Simulation summary

formula  case  method  remark  energy change on moving the solute from a substitutional site in bulk Al to the segregation site [eV]
Al (fcc) sigma-3 (112)[1-10] symmetric tilt grain boundary containing Zr  solute swapped for an Al atom 3.1 Å from the plane of the boundary, one per 0.78 nm² of boundary area  r2SCAN meta-GGA  this method missed its lab check; may depend on the cell's size  -0.29